r²SCAN predicts that Ni3Te2 (space group P2_1/m) has an electronic density of states at the Fermi level N(EF) of 0.74 per eV per atom.
r²SCAN predicts that Hf4GeSb7 (space group Pm) has an electronic density of states at the Fermi level N(EF) of 0.29 per eV per atom.
r²SCAN+rVV10 predicts that Sr3Au4Sb4 (space group Immm) has an electronic density of states at the Fermi level N(EF) of 0.29 per eV per atom.
r²SCAN predicts that Zr2Cr4Si5 (space group Ibam) has an electronic density of states at the Fermi level N(EF) of 0.47 per eV per atom.
r²SCAN gives MgAg3Au4 (space group I4/mmm) an electronic density of states at the Fermi level N(EF) of 0.27 per eV per atom.
r²SCAN gives La2RhPt (space group P21/m) an electronic density of states at the Fermi level N(EF) of 0.53 per eV per atom.
r²SCAN gives PdPtCuSb (space group F-43m) an electronic density of states at the Fermi level N(EF) of 0.40 per eV per atom.
r²SCAN+rVV10 gives SrBiAuSe3 (space group P2_1/m) an electronic density of states at the Fermi level N(EF) of 0.082 per eV per atom.
r²SCAN predicts that Pd8CuSb2 (space group Immm) has an electronic density of states at the Fermi level N(EF) of 0.31 per eV per atom.
r²SCAN predicts that La2Rh3CuSi4 (space group P-4m2) has an electronic density of states at the Fermi level N(EF) of 0.67 per eV per atom.
r²SCAN predicts that Rh2TaGe (space group Cmcm) has an electronic density of states at the Fermi level N(EF) of 0.33 per eV per atom.
r²SCAN predicts that Sr4ZnIn2 (space group R-3m) has an electronic density of states at the Fermi level N(EF) of 0.79 per eV per atom.
r²SCAN gives HfTa3Cr8 (space group P3m1) an electronic density of states at the Fermi level N(EF) of 0.64 per eV per atom.
r²SCAN predicts that Ca2Pd6Sn (space group C2/m) has an electronic density of states at the Fermi level N(EF) of 0.28 per eV per atom.
r²SCAN gives La2NiSn2 (space group C2/m) an electronic density of states at the Fermi level N(EF) of 0.57 per eV per atom.
r²SCAN predicts that LaSc5Rh4 (space group P4/mmm) has an electronic density of states at the Fermi level N(EF) of 0.53 per eV per atom.